{"formula": "OH-functionalized 4H-SiC(0001) with one group per top-layer Si atom", "case": "band of the rock of CH3 bonded to Si (mixed with the Si-O stretch of OH bonded to Si; the highest in wavenumber of 3 such; 3 modes per cell) at the reacting site after the step O-H* + SiMe3(NMe2) → O-SiMe3* + HNMe2, 1.0 nm² surface cell", "xc": "r2SCAN+rVV10", "remark": "an idealized termination; the product may have lower forms", "harmonic wavenumber (intensity-weighted mean) [cm-1]": 851}
{"formula": "zinc-blende SiGe", "sg": "F-43m, No. 216", "case": "P–P complex (P_Ge–P_Si), an ordered alloy, charge 0, C3v symmetry, local vibrational mode: the only one, 2-fold degenerate", "xc": "HSE06 at r2SCAN's lattice", "harmonic wavenumber (64-site cell, one k-point) [cm-1]": 473}
{"formula": "low-cristobalite SiO2(101) (single-silanol coverage: 4.9 nm⁻²)", "case": "band of the rock of CH2 bonded to C and N (mixed with the rock of CH3 bonded to C; the highest in wavenumber of 3 such; 2 modes per cell) at the reacting site after the step O-H* + Hf(NEt2)4 → O-Hf(NEt2)3* + HNEt2, 1.6 nm² surface cell", "xc": "rev-vdW-DF2", "remark": "such values missed their lab check in r2SCAN+rVV10; the product may have lower forms", "harmonic wavenumber (intensity-weighted mean) [cm-1]": 1167}
{"formula": "OH-terminated α-Al2O3(0001) with 15.3 bridging OH nm⁻²", "case": "band of the rock of CH3 bonded to C (mixed with the C-C stretch of CH3 bonded to C; 2 modes per cell) at the reacting site after the step O-H* + Ru(EtCp)2 → O-Ru(EtCp)* + EtCpH, 1.4 nm² surface cell", "xc": "DFT (PBEsol)", "remark": "such values missed their lab check in r2SCAN+rVV10; the product may have lower forms", "harmonic wavenumber (intensity-weighted mean) [cm-1]": 1049}
{"formula": "a-InGaZnO4 with 6.9 surface OH sites per nm²", "case": "band of the Ga-O stretch of O bonded to Ga and Si (one mode per cell) at the reacting site after the step O-SiH2(NEt2)* + H2O → O-SiH2(OH)* + HNEt2 (earlier: SiH2(NEt2)2 binds at O-H and loses NEt2 as HNEt2), 1.2 nm² surface cell", "xc": "r2SCAN+rVV10", "remark": "such values missed their lab check in r2SCAN+rVV10; one small patch, and a learned potential made the glass; the product may have lower forms", "harmonic wavenumber [cm-1]": 533, "harmonic wavenumber with D in place of H [cm-1]": 483}
{"formula": "pristine Ru(0001) slab", "case": "band of the Ru-O stretch of O bonded to Mo and Ru (mixed with the Mo-Cl stretch of Cl bonded to Mo; the higher in wavenumber of 2 such; one mode per cell) at the reacting site before the step MoO2Cl* → MoO2* + Cl* (earlier: MoO2Cl2 dissociates at its bond to Cl), 1.0 nm² surface cell", "xc": "DFT (PBEsol)", "remark": "such values missed their lab check in r2SCAN+rVV10", "harmonic wavenumber [cm-1]": 439}
{"formula": "2H-WS2", "sg": "P63/mmc", "case": "Mo on W's site next to interstitial H, 2H polytype, at the measured lattice, charge +1, Cs symmetry, local vibrational mode: the highest of 5", "xc": "DFT (PBEsol)", "harmonic wavenumber [cm-1]": 1582}
{"formula": "indium phosphide", "case": "P–Sn complex (P_In–Sn_In), charge +1, Cs symmetry, local vibrational mode: the 9th highest of 11, in a phonon gap", "xc": "r2SCAN meta-GGA", "remark": "its lab check passed, but had no case like this", "harmonic wavenumber [cm-1]": 215}
{"formula": "gallium nitride", "case": "B–O complex (B_Ga–O_N), charge +1, Cs symmetry, local vibrational mode: the 10th highest of 10, in a phonon gap", "xc": "r2SCAN meta-GGA", "remark": "its lab check passed, but had no case like this", "harmonic wavenumber [cm-1]": 353}
{"formula": "pristine Mo(110) slab", "case": "band of the C-C stretch of CH3 bonded to C (mixed with the bend of CH bonded to two C and O; rock of CH3 bonded to C; the higher in wavenumber of 2 such; one mode per cell) at the reacting site after the step AlMe2(OiPr) → AlMe(OiPr)* + Me*, 1.1 nm² surface cell", "xc": "r2SCAN+rVV10", "remark": "such values missed their lab check in r2SCAN+rVV10; the product may have lower forms", "harmonic wavenumber [cm-1]": 1148, "harmonic wavenumber with D in place of H [cm-1]": 888}
{"formula": "bixbyite In2O3", "sg": "Ia-3", "case": "Mo on In's site next to Si on In's site, charge +2, C1 symmetry, local vibrational mode: the 2nd highest of 4 found about its light atoms", "xc": "r2SCAN meta-GGA", "remark": "its lab check passed, but had no case like this", "harmonic wavenumber [cm-1]": 753, "harmonic wavenumber (³⁰Si in place of ²⁸Si at the defect's Si) [cm-1]": 745}
{"formula": "2×1-reconstructed (100) face of silicon with one hydrogen atom chemisorbed on every dimer atom", "case": "gain peak (mostly the symmetric C-H stretch of CH3 bonded to O; the lower in wavenumber of 2 such) in the infrared difference spectrum (after less before, reacting groups only, field normal to the surface, 20 cm-1 line width) of the step Si-H* + SiPh(OMe)3 → Si-SiPh(OMe)2* + MeOH, 1.2 nm² surface cell", "xc": "r2SCAN+rVV10", "remark": "the product may have lower forms", "harmonic wavenumber [cm-1]": 2966}
{"formula": "pristine Al(111) slab", "case": "band of the antisymmetric C-H stretch of CH3 bonded to N (4 modes per cell) at the reacting site after the step SiMe3* → SiMe2* + Me* (earlier: SiMe3(NMe2) dissociates at its bond to NMe2), 1.1 nm² surface cell", "xc": "r2SCAN+rVV10", "remark": "such values missed their lab check in r2SCAN+rVV10; the product may have lower forms", "harmonic wavenumber (intensity-weighted mean) [cm-1]": 3059, "anharmonic wavenumber (Morse estimate) [cm-1]": 2925, "harmonic wavenumber with D in place of H [cm-1]": 2267}
{"formula": "HfSiO4", "sg": "I41/amd", "case": "P on Si's site next to Ti on Hf's site, charge +1, C2v symmetry, local vibrational mode: the only one", "xc": "r2SCAN meta-GGA", "remark": "its lab check passed, but had no case like this; may lie within the host's longitudinal optical band", "harmonic wavenumber [cm-1]": 1133}
{"formula": "zinc oxide", "case": "In–N complex (In_Zn–N_O), charge 0, C3v symmetry, local vibrational mode: the highest of 2, mainly a stretch of In-N", "xc": "r2SCAN meta-GGA", "remark": "its lab check passed, but had no case like this", "harmonic wavenumber [cm-1]": 646, "harmonic wavenumber (¹⁵N in place of ¹⁴N at the defect's N) [cm-1]": 627}
{"formula": "(10-10)-oriented β-Si3N4 with 4.5 NH2 and 4.5 NH surface species per nm²", "case": "band of the scissor of NH2 bonded to Si (one mode per cell) at the reacting site after the step N-H* + SiMe3(NMe2) → N-SiMe3* + HNMe2, 1.3 nm² surface cell", "xc": "r2SCAN+rVV10", "remark": "such values missed their lab check in r2SCAN+rVV10; the product may have lower forms", "harmonic wavenumber [cm-1]": 1596, "harmonic wavenumber with D in place of H [cm-1]": 1184}
{"formula": "hexagonal La2O3", "sg": "P-3m1", "case": "Al on La's site next to interstitial H, charge +1, C1 but nearly Cs symmetry, local vibrational mode: the highest of 7, mainly a stretch of O-H", "xc": "HSE06 at r2SCAN's lattice", "harmonic wavenumber [cm-1]": 3651}
{"formula": "aluminum nitride", "case": "B–vacancy complex (B_Al–V_N), charge -1, C1 symmetry, local vibrational mode: the only one, mostly of atoms other than the defect's B, in a phonon gap", "xc": "HSE06 at r2SCAN's lattice", "remark": "its lab check passed, but had no case like this", "harmonic wavenumber [cm-1]": 595}
{"formula": "cubic yttria", "case": "Al–Zr complex (Al_Y–Zr_Y), charge +1, C1 symmetry, local vibrational mode: the 2nd highest of 2 found about its light atoms, mostly of atoms other than the defect's Al", "xc": "PBEsol at r2SCAN's lattice", "remark": "its lab check passed, but had no case like this; the structure may be metastable in r2SCAN", "harmonic wavenumber [cm-1]": 626}
{"formula": "pristine Ir(111) slab", "case": "band of the C-C stretch of CH bonded to two C and Ir (mixed with the bend of CH bonded to two C and Ir; skeletal bend at Ir bonded to two C and 9 Ir; the lower in wavenumber of 2 such; one mode per cell) at the reacting site before the step C5H5* + H* → CpH (earlier: CpH dissociates at a bond to H), 1.0 nm² surface cell", "xc": "r2SCAN+rVV10", "remark": "such values missed their lab check in r2SCAN+rVV10", "harmonic wavenumber [cm-1]": 984, "harmonic wavenumber with D in place of H [cm-1]": 947}
{"formula": "a-HfO2 with 6.7 surface OH sites per nm²", "case": "band of the bend of OH bonded to two Hf (the 5th highest in wavenumber of 6 such; one mode per cell), 1.2 nm² surface cell", "xc": "DFT (PBEsol)", "remark": "such values missed their lab check in r2SCAN+rVV10; one small patch, and a learned potential made the glass", "harmonic wavenumber [cm-1]": 650}
{"formula": "HZO", "sg": "Pc, No. 7", "case": "C–Mg complex (C_O–Mg_Hf), polar orthorhombic phase, Hf and Zr in alternate (001) planes, charge -2, at a 3-fold site of O, C1 symmetry, local vibrational mode: the only one, mainly a stretch of O-C", "xc": "PBEsol at r2SCAN's lattice", "remark": "its lab check passed, but had no case like this", "harmonic wavenumber [cm-1]": 868}
{"formula": "pristine Rh(111) slab", "case": "band of the rock of CH3 bonded to In (the 2nd highest in wavenumber of 3 such; one mode per cell) at the reacting site after the step InMe3 → InMe2* + Me*, 1.0 nm² surface cell", "xc": "r2SCAN+rVV10", "remark": "such values missed their lab check in r2SCAN+rVV10; the product may have lower forms", "harmonic wavenumber [cm-1]": 664, "harmonic wavenumber with D in place of H [cm-1]": 500}
{"formula": "monoclinic ZrO2", "sg": "P21/c", "case": "C on O's site next to Ca on Zr's site, charge +4, at a 3-fold site of O, C1 symmetry, local vibrational mode: the highest of 4", "xc": "PBEsol at r2SCAN's lattice", "remark": "its lab check passed, but had no case like this", "harmonic wavenumber [cm-1]": 1520}